- monoclinic hafnium oxide (P21/c, no. 14), defect pair of a hydrogen interstitial and magnesium on the hafnium site, total magnetic moment 1 μB for q = -2 and 0 μB for q = -3, metastable configuration at q = -2: DFT-HSE06 (remark: one charge is never the lowest (negative U); the pair isn't bound at some charges; the host also self-traps holes; such energies were too low in their lab check) vertical emission energy for radiative capture of a hole by the defect in charge state -3 1.42 eV
- 4H-silicon carbide (P63mc, no. 186), defect pair of a carbon self-interstitial and magnesium on the silicon site, quasi-cubic (k) Si site, total magnetic moment 0 μB for q = +2 and 1 μB for q = +1, metastable configuration for q = +2: DFT-r2SCAN (remark: it has rearranged away from the named sites; the same atoms are lower as another defect; such energies were too low in their lab check) vertical PL energy, conduction band electron captured by the defect at q = +2 2.09 eV, optical ionization energy (vertical) for hole detrapping from charge +2 0.52 eV
- alpha-quartz silica (P3221, no. 154), defect pair of a silicon monovacancy and tin on the silicon site, total magnetic moment 1 μB for q = -1 and 0 μB for q = -2, metastable configuration at q = -2: DFT-HSE06 (remark: the same atoms are lower as another defect; it has rearranged away from the named sites; such energies were too low in their lab check) vertical PL energy, conduction band electron captured by the defect at q = -1 2.12 eV, vertical absorption energy for exciting an electron from the defect at charge -2 to the conduction band 5.63 eV, vertical emission energy for radiative capture of a hole by the defect in charge state -2 2.19 eV, optical ionization energy (vertical) for hole detrapping from charge -1 5.70 eV
- m-zirconia, platinum on the zirconium site, total magnetic moment 1 μB for q = -3 and 0 μB for q = -4, metastable configuration at q = -3: HISS (remark: it has rearranged away from the named sites; one charge is never the lowest (negative U); such values missed their lab check) vertical PL energy, conduction band electron captured by the defect at q = -3 0.19 eV, vertical absorption energy for exciting an electron from the defect at charge -4 to the conduction band 3.07 eV